| compound | method | oxygen surface coverage [ML] |
|---|---|---|
| atomic oxygen on the Mo(110) surface following a 3 L O₂ exposure at 350 K | kinetic Monte Carlo on r²SCAN (our DFT code) | 0.092 |
| atomic oxygen on the Ru(0001) surface following a 10 L O₂ exposure at 400 K | kinetic Monte Carlo on BEEF-vdW (Quantum ESPRESSO) | 0.64 |